Calculated properties

formula & symmetry & system & method & result \\
\hline
zircon gadolinium vanadate(3 1 0) surface & - & - & r²SCAN & surface energy per unit area 0.77 J/m^2 \\
Li2ZnGeSe2S2 & Pmn21 & - & r2SCAN+rVV10 & net magnetization 0.00 Bohr magnetons per atom \\
Mg$_{3}$SbN & Pm$\bar{3}$m, No. 221 & - & r²SCAN & net magnetization 0.00 Bohr magnetons per atom \\
ScZr5ZnSb & Immm & - & r2SCAN+rVV10 & calculated energy gap 0.00 eV \\
Hf4AlN2 & Cmcm & - & r2SCAN+rVV10 & formation energy -1.28 eV/atom \\
Li2Ba3B12Se3 & P-4m2 & - & HSE & calculated minimum direct band gap 0.81 eV \\
In$_{19}$As$_{14}$Te$_{7}$ & P31m, No. 157 & - & r2SCAN+rVV10 & average surface energy of the equilibrium crystal shape 0.34 J/m^2; Wulff area fraction of the main facet family 60 %; flatness of the equilibrium crystal shape 2.73; elongation of the equilibrium crystal habit 1; formation energy of a 5 nm nanoparticle -0.235 eV/atom \\
Ba$_{3}$O(TeO$_{3}$)$_{2}$ & P2/c, No. 13 & - & r²SCAN & bulk modulus K 44 GPa \\
GeMoO$_{4}$ & P2$_{1}$2$_{1}$2, No. 18 & - & r2SCAN+U & calculated energy gap 1.62 eV \\
zinc beryllium telluride (Zn$_{3}$BeTe$_{4}$) & I$\bar{4}$2m, No. 121 & point defect H$_{\mathrm{i}}$ & the study of a defect (r2SCAN+rVV10, against HSE06's band edges) & defect formation energy E$_{f}$ (E$_{F}$ at midgap, most favorable chemical potentials) 1.69 eV \\
FePd6Pt4Cd & P4/mmm & - & r²SCAN & formation energy -0.12 eV/atom \\
VBO$_{4}$ & C2/c, No. 15 & - & r²SCAN & net magnetization 0.00 Bohr magnetons per atom \\
scandium hafnium carbide (ScHf$_{3}$C$_{3}$) & P2/m, No. 10 & - & r2SCAN+rVV10 & volume 14.3 Å3/atom \\
In$_{4}$GeS$_{3}$(0 0 1) surface & I4/mmm, No. 139 & - & r²SCAN & surface energy per unit area 0.34 J/m^2 \\
CsSeS3 & C2 & - & r2SCAN+rVV10 & D$_{calc}$ 3.16 g/cm³; energy relative to the most stable decomposition products 36 meV/atom; cohesion energy 3.04 eV/atom \\
molybdenum nickel zinc nitride (Mo$_{6}$NiZn$_{3}$N$_{2}$) & R32, No. 155 & - & r²SCAN & D$_{calc}$ 9.34 g/cm³; energy relative to the most stable decomposition products 8 meV/atom; cohesion energy 4.61 eV/atom; density of states at the Fermi level 0.45 per eV per atom \\